Computed values

At the r2SCAN on HSE06 geometries level, Be on Si's site next to vanadium (V, which isn't a vacancy) on Si's site in 4H-SiC (space group P63mc) (4H polytype, charge -2, spin 1/2, on the hexagonal site of Si and the quasi-cubic site of Si, about Cs symmetry, nucleus: Si with 4 C at 1.85 to 1.89 Å, 2.96 Å from the atom with the most spin, mean of 2 alike) (remark: the isotropic part lacks core polarization) shows an isotropic HFCC of ²⁹Si of -31.1 MHz and a ²⁹Si dipolar hyperfine coupling T (A∥ = a_iso + 2T) of -1.49 MHz.